Calculated properties

We ran hybrid DFT (HSE06) on U2B2O8(SeO3) (No. 2) and found that its calculated lowest direct bandgap is 3.62 eV and its calculated band gap in the presence of spin-orbit coupling is 3.25 eV.
When Sr2YS3 (P63/mmc) is calculated with r²SCAN+rVV10, the calculated lowest direct bandgap is 0.17 eV and the calculated band gap in the presence of spin-orbit coupling is 0.06 eV.
When CsScO2 (P63/mmc) is calculated with DFT (r2SCAN), the calculated lowest direct bandgap is 3.47 eV.
We ran hybrid DFT (HSE06) on Sr5Bi2Te2 (No. 166) and found that its calculated lowest direct bandgap is 2.09 eV and its calculated band gap in the presence of spin-orbit coupling is 1.47 eV.
When RbKCuVTe4 (No. 13) is calculated with r²SCAN+rVV10, the calculated lowest direct bandgap is 0.62 eV.
We ran hybrid DFT (HSE06) on RbScO(CN2) (No. 129) and found that its calculated lowest direct bandgap is 3.49 eV.
When Sr2(CN2)F2 (Cmce) is calculated with hybrid DFT (HSE06), the calculated lowest direct bandgap is 5.20 eV.
We ran r²SCAN+U on K2Ni2Ti2O7 (P-31m) and found that its calculated lowest direct bandgap is 3.83 eV.